DFT results

When tetragonal V<sub>8</sub>Pd (I4/mmm, #139) (at 3 GPa) is calculated with HSE06, the computed bandgap is 0.00 eV.

When PtAl7 (P-1) is calculated with PET-OMAD-S (machine-learned potential), the volume per atom is 15.5 Å³/atom.

We ran r²SCAN on Sc5Nb2O12 (C2/m) (-1.5% biaxial strain in the (100) plane, other dimensions held) and found that its lowest Γ-point phonon frequency excluding acoustic modes (imaginary reported as negative) is 96.82 cm-1.

We ran TM on NaIn2GaI4 (P2/m) and found that its volume per atom is 36.7 Å³/atom.

We ran MACE-MPA-0 (machine-learned potential) on trigonal BaY<sub>2</sub>Se<sub>3</sub> (P-3m1, #164) and found that its E<sub>form</sub> is -1.86 eV per atom.

When tetragonal Ni<sub>5</sub>SiAs (P4/mmm, #123) (+1% uniaxial strain along [001]) is calculated with HSE06, the density of states within about 0.2 eV of the Fermi energy is 0.373 states/eV per atom, the energy difference ΔE with respect to the unstrained lattice is 0.396 meV atom⁻¹ and the σ (uniaxial, tension positive) is 1.202 GPa.

When tetragonal Ba<sub>3</sub>SrCu<sub>2</sub>O<sub>4</sub>Se<sub>2</sub> (I4mm, #107) is calculated with GGA-PBEsol, the incompressibility is 68 GPa.

We ran PET-OMAD-S (machine-learned potential) on Mg4STe3 (Cm) (-2% biaxial strain in the (001) plane) and found that its energy difference ΔE with respect to the unstrained lattice is 3.445 meV atom⁻¹ and its mean in-plane stress σ<sub>∥</sub> (positive = tensile) is -0.928 GPa.

When tetragonal TaNi<sub>2</sub>Ga (P4/mmm, #123) is calculated with LDA, the density of states within about 0.2 eV of the Fermi energy is 0.638 states/eV per atom and the average Fermi velocity is 5.013 10⁵ m/s.

We ran r²SCAN on tetragonal Nb<sub>6</sub>IrPd (I4/mmm, #139) and found that its E<sub>form</sub> is -0.22 eV per atom.

When Cs3CuF6 (P-1) (at 4 GPa) is calculated with r²SCAN, the volume per atom is 18.7 Å³/atom.

We ran HSE06 on orthorhombic SrLiIn<sub>4</sub>Pd<sub>2</sub> (Immm, #71) and found that its computed bandgap is 0.00 eV.

When Hg2Zn4TeSSe4 (C2) (+3.6% shear strain between [100] and [010]) is calculated with HSE06, the mean NN distance is 2.479 Å, the minimum first-shell distance around S is 2.346 Å and the maximum first-shell S–neighbour separation r<sub>max</sub> is 2.616 Å.

We ran r2SCAN+SOC on tetragonal Cs<sub>2</sub>SeF<sub>2</sub>Cl<sub>4</sub> (I4/mmm, #139) (+0.75% uniaxial strain along [110]) and found that its computed minimum direct band gap is 3.034 eV.

We ran HSE06 on trigonal Pb<sub>2</sub>CoZnO<sub>2</sub>Se<sub>2</sub> (P3m1, #156) (remark: not the ground state) and found that its lowest Γ-point phonon frequency excluding acoustic modes (imaginary reported as negative) is 30.80 cm-1.

When tetragonal Mg<sub>2</sub>Sc<sub>2</sub>Pt<sub>4</sub>B (I4/mmm, #139) is calculated with HSE06, the volume per atom is 16.2 Å³/atom.

We ran SCAN on cubic IrPtCuAl (F-43m, #216) and found that its volume per atom is 13.0 Å³/atom.

When tetragonal Ti<sub>2</sub>ZnSi (P4/mmm, #123) is calculated with HSE06, the Θ<sub>D</sub> (elastic) is 412.5 K.

We ran HSE06 on tetragonal CaRh<sub>2</sub>GaSi (I4mm, #107) (at 10 GPa) and found that its computed bandgap is 0.00 eV.

We ran rev-vdW-DF2 on trigonal TiWS<sub>2</sub>Te<sub>2</sub> (P3m1, #156) and found that its E<sub>form</sub> is -0.69 eV per atom.

When orthorhombic BaZnInGa<sub>2</sub> (Imm2, #44) is calculated with r2SCAN-L (remark: doubtful: it includes the strain energy of another functional's geometry), the E<sub>form</sub> is -0.43 eV per atom.

We ran GGA-PBEsol on Hf2MnIr (Fm-3m) and found that its polycrystalline Poisson's ratio ν (Hill average) is 0.306, its longitudinal sound velocity v<sub>l</sub> (polycrystalline) is 4.624 km s⁻¹, its shear sound speed (polycrystalline) is 2.443 km s⁻¹ and its Θ<sub>D</sub> (elastic) is 322.3 K.

When Mg3Zn2Se5 (I-4m2) (+3% uniaxial strain along [110]) is calculated with r2SCAN+D3(BJ), the volume per atom is 24.6 Å³/atom.

When tetragonal FeSb<sub>2</sub> (iron diantimonide) (I4/mcm, #140) is calculated with GGA-PBEsol, the density of states within about 0.2 eV of the Fermi energy is 0.924 states/eV per atom, the spin polarization near E<sub>F</sub> is -41.41 % and the max. atomic spin moment m<sub>s</sub> is 2.066 μB.

We ran GGA-PBEsol on Cr3Si-type Nb<sub>3</sub>Rh (remark: without LO-TO splitting) and found that its highest-frequency Γ mode without LO–TO splitting is 281 cm-1.

When hexagonal Mg<sub>3</sub>PtZn<sub>3</sub>Ge<sub>2</sub> (P-62m, #189) is calculated with LDA, the E<sub>form</sub> is -0.33 eV per atom.

We ran r2SCAN+SOC on trigonal ordered Si<sub>0.4375</sub>Ge<sub>0.5625</sub> (P3m1, #156) (+2.4% uniaxial strain along [0001]) and found that its computed bandgap is 0.21 eV.

We ran MS1 on cubic Cd<sub>6</sub>SnO<sub>8</sub> (Fm-3m, #225) (remark: doubtful: the gap is so narrow that the bands may be inverted) and found that its direction-averaged hole mass m<sub>h</sub> (harmonic mean) is 0.822 m₀.

When SnSi3 (Imm2) (-0.8% uniaxial strain along [001]) is calculated with GFN1-xTB (tight binding), the volume per atom is 24.0 Å³/atom.

When rhombohedral LaLu<sub>4</sub>AgS<sub>8</sub> (R3m, #160) is calculated with HSE06, the E<sub>form</sub> is -2.02 eV per atom.

When tetragonal TaHfMoRh (P4mm, #99) is calculated with GGA-PBEsol (remark: without LO-TO splitting), the highest-frequency Γ mode without LO–TO splitting is 234 cm-1.

When Ga9NAs8 (P31m) (+2.4% biaxial strain in the (10-10) plane, other dimensions held) is calculated with HSE03, the computed bandgap is 0.00 eV.